Calculated properties

r2SCAN+rVV10 shifted to the HSE06 gap predicts that AsLiRb₂S₄ (Fddd) has a refractive index n along [100] at λ = 589 nm of 2.02, a refractive index for 589 nm light polarised parallel to the b-axis of 2.03 and a refractive index at 589 nm for light polarized along c of 2.00.

r2SCAN gives FeMn₃Nb₄ (Pmmm) a K_0 of 219 GPa.